| crystal | symmetry | case | functional | remark | result |
|---|---|---|---|---|---|
| orthorhombic ordered Mg0.25Cd0.75O | Amm2 | (010) slab, 4.3 Å film | HSE | doubtful | workfunction 5.51 eV |
| monoclinic ordered Cd0.5Hg0.5Br2 | C2/m | free-standing 2D crystal, 1 layer | HSE06@PBE | - | CBM depth below vacuum 4.47 eV |
| orthorhombic In3AlP3Sb | Amm2 | neutral aluminum on the antimony site, 32-atom cell | LAK | doubtful: the moment doesn't fit the electron count, so bands are partly filled on this k-mesh | calculated HOMO-LUMO gap 0.000 eV |
| monoclinic Mo4GaSe4S4 | Cm | - | GGA-PBE | doubtful | near-Fermi-level density of states (DOS, window half-width ≈ 0.4 eV) 0.333 states/eV per atom; spin polarization P close to the Fermi level -14.20 % |
| SnGe | F-43m | - | GGA-PBE | doubtful | near-Fermi-level density of states (DOS, window half-width ≈ 0.2 eV) 0.059 states/eV per atom |
| PtNiAl2 | I4/mmm | (100) surface, 10.4 Å film | r²SCAN | - | near-Fermi-level density of states (DOS, window half-width ≈ 0.2 eV) 0.386 states/eV per atom |
| monoclinic Sn2Ge2SeS2Te | Pm | - | DFT-LDA | - | mean atomic volume 24.0 Å^3/atom |
| monoclinic Ag3Zn | C2/m | - | PET-OMat-S (machine-learned potential) | without LO-TO splitting | maximum zone-center phonon frequency (no LO-TO splitting) 167 cm⁻¹ |
| tetragonal Fe2PtPd | I4/mmm | - | GGA-PBEsol | - | magnetization M 1.62 μ_B/atom |
| trigonal SnSi2Ge3 | P3m1 | tin-site aluminum, 1 in 4 | GGA-PBE | doubtful: it includes the strain energy of another functional's geometry | substitutional energy -0.38 eV |
| W2MoO9 | Cmmm | - | PET-OMAD-S (machine-learned potential) | - | mean atomic volume 13.7 Å^3/atom |
| ThCd2 | P6/mmm | (11-20) surface, 12.6 Å film | PET-MAD-S 1.6 (machine-learned potential) | - | γ_surf 1.14 J m⁻² |